At the MACE-MPA-0 (machine-learned potential) level, NiPdZn2As2 in P-4m2 shows a Γ-point frequency of the computational cell's topmost phonon branch of 191.0 cm⁻¹. At the MACE-MPA-0 (machine-learned potential) level, AuSrSb in F-43m shows a Γ-point frequency of the computational cell's topmost phonon branch of 137.3 cm⁻¹.